Computed values

| Crystal | Space group | Theory | GH [GPa] | Young's modulus (Voigt–Reuss–Hill average) [GPa] | Elastic tensor component C11 [GPa] | Elastic tensor component C12 [GPa] | Elastic tensor component C13 [GPa] | Elastic tensor component C33 [GPa] |
|---|---|---|---|---|---|---|---|---|
| tetragonal CuNi5Si4 | P4/mmm, No. 123 | MACE-MPA-0 (machine-learned potential) | 39.16 | 109.1 | 181.6 | 157.5 | 158.0 | 222.8 |